crystal	system	theory	remark	oxygen-17 quadrupolar coupling C_Q [MHz]	electric-field-gradient (EFG) asymmetry η
amorphous phase of InGaZnO<sub>4</sub> (3 K/ps quench)	O atom (bonded to 3 In and 1 Ga at 1.85 to 2.29 Å), defect-free quenched configuration #5	DFT (r2SCAN)	such values missed their lab check; a learned potential made the glass	3.00	0.75